H₂ on the Si-terminated (111) surface of NiSi₂ precovered with 7.8 H/nm², in-plane cell area 1.15 nm² by optB88-vdW//rev-vdW-DF2 (remark: the same calculation in rev-vdW-DF2 missed its lab check on clean surfaces) -> adsorption energy ΔE_ads (exothermic negative) -0.06 eV, change in E_ads with respect to the pristine surface (positive = less strongly bound) 0.01 eV
N₂ on chlorinated r-TiO₂(110) with terminal and bridging Cl densities of 2.6 and 2.6 nm⁻², adsorbed as the whole molecule, 0.87 per square nanometre by ωB97M-V//r²SCAN+rVV10 (remark: not checked against measurements; depends on the slab's thickness) -> adsorbate binding energy Eb (more negative = stronger binding) -0.43 eV
Al(N(CH3)2)2(dmap) adsorbed on Al-terminated NiAl(100), dmap: 1-dimethylamino-2-propoxide by r²SCAN+rVV10//rev-vdW-DF2 (remark: the same calculation in rev-vdW-DF2 missed its lab check) -> adsorption energy ΔE_ads (exothermic negative) -3.55 eV, energy of formation from Al(s), CH₄(g), H₂O(g), NH₃(g) and H₂(g) 3.74 eV
SiCl₄ adsorbed on Si-terminated PtSi(011) (axes b < a < c) precovered with 17.7 Pt per nm², in-plane cell area 1.58 nm² by rev-vdW-DF2 (remark: this method missed its lab check on clean surfaces) -> adsorption energy ΔE_ads (exothermic negative) -0.62 eV
CH₂CHCHCH₂* on Hf/N-terminated HfN(100) by RPBE//rev-vdW-DF2 (remark: the same calculation in rev-vdW-DF2 missed its lab check) -> adsorption energy ΔE_ads (exothermic negative) -1.45 eV, formation energy relative to CH₄(g) and H₂(g) 3.62 eV
Co(acac)2 adsorbed on Co/Si-terminated CoSi(100) precovered with 1.9 acac per nm², 1.56 nm² cell, acac: acetylacetonate by rev-vdW-DF2 (remark: this method missed its lab check on clean surfaces) -> adsorption energy ΔE_ads (exothermic negative) -1.01 eV
Al(iPr-amd)I2 fragment adsorbed on Al-terminated Ni₂Al₃(101̄1), iPr-amd: N,N'-diisopropylacetamidinate by rev-vdW-DF2 (remark: this method missed its lab check; some starts fell apart, so it may be short-lived) -> adsorption energy ΔE_ads (exothermic negative) -2.17 eV, energy of formation from Al(s), CH₄(g), NH₃(g), HI(g) and H₂(g) 1.08 eV
Si₂H₆ on the hfac-covered Rh(211) surface (1.7 hfac nm⁻²), 1.78 nm² cell, hfac: hexafluoroacetylacetonate by rev-vdW-DF2 (remark: this method missed its lab check on clean surfaces; an adsorbed state may be short-lived; only a state on top of the layer, and a chemisorbed one may have been missed; it may split as it lands; the layer has a lower arrangement that the search missed) -> adsorption energy ΔE_ads (exothermic negative) -0.36 eV
SiH3N(CH3)2 adsorbed on Si-terminated TaSi2(10-12) precovered with 7.9 Cl per nm², 1.53 nm² cell by rev-vdW-DF2 (remark: this method missed its lab check on clean surfaces; the surface itself rearranges; the layer rearranges into a higher form than its reference, and a lower one may exist; an adsorbed state may be short-lived; it may split as it lands; the layer has a lower arrangement that the search missed; may include a further rebuilding of the surface) -> adsorption energy ΔE_ads (exothermic negative) -0.66 eV, change in E_ads with respect to the pristine surface (positive = less strongly bound) 0.99 eV
MoCl₄ adsorbed on CH₃-precovered Mo(321) with 7.2 CH₃ per nm², in-plane cell area 1.11 nm² by RPBE//rev-vdW-DF2 (remark: the same calculation in rev-vdW-DF2 missed its lab check on clean surfaces; the layer rearranges into a higher form than its reference, and a lower one may exist; an adsorbed state may be short-lived; the search may have missed a lower arrangement of the layer) -> adsorption energy ΔE_ads (exothermic negative) -0.17 eV
AlI₃ adsorbed on η2-CuAl(001) terminated by Al and Cu (axes b < c < a) by r²SCAN+rVV10//rev-vdW-DF2 (remark: the same calculation in rev-vdW-DF2 missed its lab check) -> adsorption energy ΔE_ads (exothermic negative) -2.61 eV, formation energy referenced to solid Al and gas-phase HI and H₂ -5.45 eV
W(CO)₆ on the bare GaAs(110) surface, adsorbed as the whole molecule, 0.74 per square nanometre by ωB97M-V//r²SCAN+rVV10 (remark: the same calculation in r2SCAN+rVV10 missed its lab check) -> adsorbate binding energy Eb (more negative = stronger binding) -0.68 eV
SiMe3(NMe2) adsorbed on bare Si(111), with adatoms and rest atoms (2×2), adsorbed as the whole molecule, 0.65 per square nanometre by r²SCAN+rVV10 (remark: this method missed its lab check) -> adsorbate binding energy Eb (more negative = stronger binding) -1.55 eV
Cl₂ adsorbed on α-cristobalite SiO₂(101) with 4.9 F per nm², adsorbed as the whole molecule, 0.61 per square nanometre by r²SCAN+rVV10 (remark: not checked against measurements) -> adsorbate binding energy Eb (more negative = stronger binding) -0.28 eV
trisilylamine adsorbed on hydroxylated wurtzite ZnO(0001), with 5.6 bridging OH per nm², adsorbed as the whole molecule, 0.92 per square nanometre by ωB97M-V//r²SCAN+rVV10 (remark: not checked against measurements; the slab has an unscreened polarization field; at best metastable, as a reacted form is lower in r2SCAN+rVV10; a bond of the surface opens) -> adsorbate binding energy Eb (more negative = stronger binding) -1.27 eV
MoO2Cl2 adsorbed on bare monoclinic ZrO2(001), coverage 0.93 per nm², intact by r²SCAN+rVV10 (remark: not checked against measurements; partly dissociated, with a bond stretched by over 18%; the surface is metastable, as it has a lower form; at best metastable, as a reacted form is lower in r2SCAN+rVV10; a bond of the surface opens) -> adsorbate binding energy Eb (more negative = stronger binding) -3.52 eV